DFT results

Task: estimate the HSE06+D3(BJ) result for W2NbS3Te3 in Cm (+1.2% biaxial strain in the (100) plane).
Answer: N(E) within ~0.2 eV of EF 0.267 states/eV per atom

Q: What does DFT (r2SCAN) give for ZrHfC2 in P-6m2?
A: The N(E) within ~0.4 eV of EF is 0.165 states/eV per atom and the energy relative to the ordered P63/mmc structure is 8.892 meV/atom.

Q: What does MACE-MPA-0+D3(BJ) (machine-learned potential) give for SiH4 in I-43m (-1.6% biaxial strain in the (111) plane)?
A: The volume per atom is 12.1 A^3/atom.

Q: What does DFT (PBEsol) give for Sn2AgNi in P21/m (on the lattice of NiCuSn2)?
A: The mean distance to the closest neighbouring atom is 2.577 angstrom and the average of the 9 shortest interatomic distances from the Ag site is 2.723 angstrom.

Task: estimate the HSE06+D3(BJ) result for HfSSe in C2/m.
Answer: computed VBM–CBM gap 1.36 eV

Q: What does DFT (r2SCAN) give for LuNi4Cu3O12 in Im-3?
A: The crystal density is 7.285 g/cm3, the mean distance to the closest neighbouring atom is 1.907 angstrom, the unit cell dimension a is 7.122 angstrom and the average of the 6 shortest interatomic distances from the Ni site is 1.900 angstrom.

Q: What does DFT (r2SCAN) give for NbCuO3 in C2/m (+1% uniaxial strain along [001])?
A: The maximum first-shell bond length around copper is 1.871 angstrom and the average lateral strain is -0.120 %.

Task: estimate the PBEsol+DMFT result for VNbHfTe6 in P3m1.
Answer: largest long-lived d-shell local moment in the paramagnetic state 1.433 Bohr magnetons, maximum equal-time d-shell moment 2.286 Bohr magnetons and quasi-particle mass in units of the bare band mass 1.855

Q: What does MVS give for TiSn3SSe7 in P3m1?
A: The harmonic average of the effective mass of holes over crystal directions is 0.214 m0.

Task: estimate the DFT (PBEsol) result for CoTlCl3 in P63/mmc (spins up-up-down-down).
Answer: mean distance to the closest neighbouring atom 2.576 angstrom

Q: What does DFT (PBEsol) give for AlZnSr6 in Fmmm?
A: The volume per atom is 40.0 A^3/atom.

Task: estimate the DFT (r2SCAN) result for WHfCSi in R3m (at 10 GPa).
Answer: mean Fermi speed 3.694 10⁵ m/s